Cu2CoAl [P-3m1], +1.5% uniaxial strain along [0001] by PBE -> mean transverse strain -0.320 %
SnMgO$_2$, isolated sheet, biaxial strain ε$_∥$ = -1% by PBE -> energy relative to the unstrained cell 1.126 meV/atom, mean in-plane stress, positive in tension -1.009 N/m